Formula  System  Theory  Remark  Result
amorphous InGaZnO4  O atom (of a hydroxyl; neighbours Zn at 1.99 Å (which has 4 O), In at 2.18 Å (6 O), Zn at 2.31 Å (5 O); H at 0.978 Å; 0.98 Å from the defect) at interstitial H (charge +1; as a hydroxyl; nearest metals Zn at 2.3 Å, In at 2.5 Å, Zn at 2.6 Å, Ga at 2.6 Å and Zn at 2.8 Å)  r2SCAN ΔSCF  a learned potential made the glass; without the cell's charged background, about 0.2 eV higher per unit of positive charge  ΔEB(O 1s) with respect to the pristine-film O average 1.25 eV
substitutional B (Si site) at the (011) twin boundary of NiSi in the MnP structure  3.01 solute atoms per nm²  LAK + Landauer transport  the same calculation in r2SCAN missed its lab check on pure metals' clean boundaries; may not be converged  additional specific resistance due to the solute 0.060 fΩ m²; RA 1.94 fΩ m²; average reflection probability R 52.1 %; G/A (Landauer) 0.2681 ×10¹⁵ S/m²